Task: estimate the the Boltzmann equation for a metal (on r2SCAN's electron-phonon coupling, with PBEsol's spin-orbit correction) result for Zr3SnO [Cmcm].
Answer: electron mean free path λ at room temperature (r2SCAN, with any SOC correction) 2.8 nm, resistivity due to electron-phonon scattering at room temperature 76.80 uOhm cm, electrical resistivity of a square nanowire 8 nm wide at room temperature (r2SCAN, with any SOC correction) 78.1 uOhm cm, electron transport relaxation time τtr at room temperature (Drude model, r2SCAN, incl. any SOC correction) 6.7 fs, resistivity anisotropy ρ_max/ρ_min (r2SCAN, with any spin-orbit correction) 1.98 and minimum over directions of the phonon-limited resistivity ρ at room temperature (r2SCAN, with SOC correction if any) 63.99 uOhm cm

Q: What does r2SCAN's bands fitted to HSE06's (with spin-orbit coupling) give for Cu4Ge3O8 [R-3m] (temperature: 600, bands: hse06, doping: 21)?
A: The HSE06+SOC band gap of the bands used (negative for band overlap) is 2.02 eV.

Q: What does DFT (r2SCAN) give for CaDyTiNbO4N2 [Pc]?
A: The D_calc is 6.11 g cm⁻³ and the energy relative to competing phases is 44 meV per atom.

Task: estimate the DFT (r2SCAN) result for In4Ga3Al3O12N2 [P-6m2].
Answer: modulus of rigidity (G) 93 GPa and modulus of elasticity 243 GPa